Simulation summary

a-SiO2 with a surface Si-CH3 concentration of 4.1 × 10¹⁴ cm⁻², etch step (*O)3Si(CH3) + HCl(g) → (*O)2SiCl(CH3) + *OH (HCl breaking the Si-O back bond), Si center with bond distances of 1.61, 1.64 and 1.66 Å to O and 1.84 Å to C before reaction, 1.66 Å bond cleaved, 1.45 nm² simulation cell | RPBE//r2SCAN+rVV10 (remark: r2SCAN+rVV10 missed its lab check on barriers; may include the release of crowding strain; one patch of a glass that a learned potential made; one site of one small amorphous model) | activation barrier (from the adsorbed state) 1.44 eV | transition-state energy (relative to the separated reactants) 1.40 eV | reverse barrier 2.42 eV